Computed values

| Formula | Space group | Functional | Remark | Energy relative to the composition-weighted average of Sc$_3$CuS$_3$Se$_2$ and Sc$_3$CuS$_3$Te$_2$ in their P$\bar{6}$2m forms [meV atom⁻¹] |
|---|---|---|---|---|
| CuSc$_3$S$_3$TeSe | P$\bar{6}$ | HSEsol | doubtful: it includes the strain energy of another functional's geometry | -3.785 |